Q: What does DFT (r2SCAN) give for Ir2Ta (Cmcm, #63)?
A: The DOS near E_F (about ±0.2 eV) is 0.630 states/eV per atom, the intraband plasma frequency ω_p (isotropic average) is 4.036 eV and the direction-averaged resistivity scaling figure of merit (ρ_0λ) is 13.50 10⁻¹⁶ Ω m².

Task: estimate the PBEsol+SOC result for ScHf3P4 (P3m1, #156).
Answer: DOS near E_F (about ±0.2 eV) 0.327 states/eV per atom

Task: estimate the DFT (r2SCAN) result for In2AuPd (P4/mmm, #123).
Answer: DOS near E_F (about ±0.2 eV) 0.256 states/eV per atom and mean carrier speed at the Fermi energy 10.97 10⁵ m/s

Q: What does hybrid DFT (HSE06) give for Ti3TaCN (Imm2, #44)?
A: The DOS near E_F (about ±0.2 eV) is 0.289 states/eV per atom.